## amorphous Ga-Zn oxide (Ga:Zn = 1:5), O atom (bonded to 4 Zn; 2.89 Å from the defect) at an O vacancy (charge +2; the missing O was bonded to 2 Ga and 1 Zn; nearest metals Ga at 2.1 Å, Zn at 2.6 Å, Zn at 3.0 Å, Ga at 3.3 Å and Zn at 3.4 Å)
LAK on r2SCAN geometries results
remark: such values missed their lab check; a learned potential made the glass
quadrupole coupling C_Q of ¹⁷O: -2.88 MHz

## the reaction HiPr-amd* → iPr-amd* + H* on Ni/Si-terminated NiSi(010) (axes b < a < c), HiPr-amd: N,N'-diisopropylacetamidine, iPr-amd: N,N'-diisopropylacetamidinate
optB88-vdW//rev-vdW-DF2 results
remark: not checked against measurements
reaction energy (each species adsorbed separately): -0.39 eV

## adlayer of acac on Al/Cu-terminated η2-CuAl(001) (axes b < c < a), 1.23 nm² cell, acac: acetylacetonate
r2SCAN+rVV10//rev-vdW-DF2 results
remark: not checked against measurements
mean formation energy per adsorbate (0.8 per nm², against CH4(g), H2O(g) and H2(g)): 3.45 eV
mean formation energy per adsorbate (1.6 per nm², against CH4(g), H2O(g) and H2(g)): 3.47 eV
mean formation energy per adsorbate (2.4 per nm², against CH4(g), H2O(g) and H2(g)): 3.49 eV
mean formation energy per adsorbate (3.2 per nm², against CH4(g), H2O(g) and H2(g)): 3.69 eV
mean formation energy per adsorbate (4.1 per nm², against CH4(g), H2O(g) and H2(g)): 4.07 eV

## Al3Ni2 in P-3m1, No. 164, off-center F on the Al site, Al sublattice, 2d sites
DFT-PBEsol results
remark: not checked against measurements; a lower pair with a displaced host atom isn't counted; only metastable, as the same atoms are lower as a pair
formation energy relative to that of F's most stable site (extreme Ni-rich limit, where a native defect costs no energy): 2.18 eV

## dried amorphous SiO2, with strained, exposed Si and 1.4 free OH per nm², N atom (in C2H6N; bonded to 2 C, and to Si of the surface) of reacted Ta(NMe2)5 (split into C8H24N4Ta (on O) and C2H6N (on Si)), coverage 0.69 per nm²
HSE06 ΔSCF on r2SCAN+rVV10 geometries results
remark: not checked against measurements; one small patch, and a learned potential made the glass; the surface is metastable, as it has a lower form; other products may be lower
core-level N 1s binding-energy shift (relative to N bonded to 2 C and Ta in gaseous Ta(NMe2)5, a mean over 5 such atoms): 1.62 eV

## monoclinic hafnia in P21/c, No. 14, N–Mg complex (N_O–Mg_Hf), charge 0, spin 1/2, on the O site with 3 Hf at a mean 2.08 Å, about C1 symmetry, nucleus: Hf with 6 O at 2.04 to 2.27 Å and 1 N at 2.24 Å, 2.24 Å from the atom with the most spin
hybrid DFT (HSE06) results
net spin on the atom (in its Voronoi cell): -0.004 electrons
net s spin on the atom (in its PAW sphere): -0.001 electrons
net p spin on the atom (in its PAW sphere): -0.001 electrons
net d spin on the atom (in its PAW sphere): -0.005 electrons

## amorphous-phase ZrF4, ligand transfer F* + AlCl(CH3)2 → Cl* + AlF(CH3)2, which hands Cl to a top Zr atom (originally bonded to 6 F), surface area of 1.39 nm² per cell
RPBE//r2SCAN+rVV10 results
remark: r2SCAN+rVV10 missed its lab check on barriers; a higher saddle may lie on the way; a lower path may exist; a more strongly bound state lies off this path; one site of one small amorphous model
overall barrier (largest rise from any state to a later one, desorption included): 0.34 eV

## germanium-I, N–C complex (N_Ge–C_Ge), total magnetic moment 1 μB for q = -2 and 0 μB for q = -3
hybrid DFT (HSE06) results
remark: it has rearranged away from the named sites; one charge is never the lowest (negative U); depends on the cell's size; such energies were too low in their lab check
vertical emission energy if radiative (electron capture at charge -2): 0.06 eV
vertical photoionization energy (electron release from charge -3): 0.26 eV
vertical emission energy if radiative (hole capture at charge -3): 0.53 eV
vertical photoionization energy (hole release from charge -2): 0.74 eV

## gas-phase dissociative ionization e⁻ + Ni(CO)(PMe3) → Ni(PMe3)⁺ + CO + 2 e⁻
CCSD(T)//ωB97X-D3(BJ) results
remark: not checked against measurements; some of this molecule's thresholds have a large triples correction
thermochemical threshold energy at 0 K: 8.19 eV

## a single Na adatom on Ni(100)
RPBE results
distance to the nearest Ni atom (at its lowest site): 2.98 Å
height above the clean surface's outermost atom (at its lowest site): 2.39 Å
Bader charge (at its lowest site): 0.79 e
magnitude of its Hirshfeld spin moment (at its lowest site): 0.05 μB

## the aqueous cleavage of the Si-O bond of Si(C(CH3)3)(CH3)2-OSiH3 (a cluster model of a silylated oxide or low-k film) by HF, 3 further explicit waters, etchant at 1 mol/L, direct path with no adduct
LC-ωPBE-D3(BJ)/SMD//B3LYP-D4 results
remark: this method missed its lab check
Gibbs energy barrier at 25 °C (largest rise from the reactants or any minimum reached first): 124.2 kJ/mol
log10 of the Eyring rate per bond in s⁻¹ (25 °C, 1 mol/L of etchant): -9.0

## C_O-H complex near the a-HfO2/a-InGaZnO4 interface, at a depth of 6.7 Å in amorphous InGaZnO4 from interface 1
hybrid DFT (HSE06) results
remark: one site in one model; a nearby site is lower; a lower state of another sort isn't counted; includes a wider rearrangement of the stack; the passivant doesn't stay bonded at the defect; an unsure charge correction; its depth differs with its charge; not checked against measurements
binding energy (positive if bound) relative to a free H atom (charge +3 before and after): 4.54 eV

## the aqueous cleavage of the Si-Br bond of Si(SiH3)3-Br (a cluster model of silicon after a halogen's etch) by OH⁻, 3 further explicit waters, etchant at 1 mol/L, direct path with no adduct
ωB97M-V/C-PCM//B3LYP-D4 results
remark: this method missed its lab check; rough, as its top isn't a saddle
Gibbs energy barrier at 25 °C (largest rise from the reactants or any minimum reached first): 36.5 kJ/mol
log10 of the Eyring rate per bond in s⁻¹ (25 °C, 1 mol/L of etchant): 6.4

## zinc-blende GaP in F-43m, Sb on Ga's site, in its lowest form at each charge
DD-r2SCAN results
remark: not checked against measurements
transition level above valence band (+1/0): 1.47 eV
pressure coefficient of the transition level's height above the valence band (+1/0): 15 meV/GPa
pressure coefficient of the transition level's depth below the conduction band (+1/0): -33 meV/GPa

## tantalum diboride in P6/mmm, No. 191, Li diffusing interstitially
DFT (r2SCAN) results
remark: not checked against measurements; the ideal crystal is unstable in this method
migration barrier (within the (001) plane): 1.27 eV
migration barrier (in all three dimensions): 2.00 eV
solution energy at the highest saddle (against bulk Li): 7.16 eV
energy of the true interstitial above the lowest form, where it takes a host atom's site: 0.89 eV
migration barrier as a true interstitial, never resting on a host atom's site: 0.38 eV

## GeO2-covered Ge(001), Ge atom (bonded to 1 O at 1.76 Å and 3 Ge at 2.52 to 2.67 Å; 1.4 Å from the defect's centre; 1.4 Å into the Ge from the interface) at an O vacancy (charge 0; 0.9 Å into the Ge from the interface) in a stack
r2SCAN ΔSCF on HSE06 geometries results
remark: atoms' shifts narrowly missed their lab check; one small model of the interface
core-level Ge 2p binding-energy shift (relative to the same atom without the defect): -0.33 eV